NiFe (R-3m), +2% uniaxial deformation along [11-20], cell otherwise fixed
functional: PBEsol
mean nearest-neighbour (NN) spacing: 2.481 angstrom
shortest Fe nearest-neighbour distance: 2.481 angstrom
longest center-to-vertex distance in the Fe coordination polyhedron: 2.518 angstrom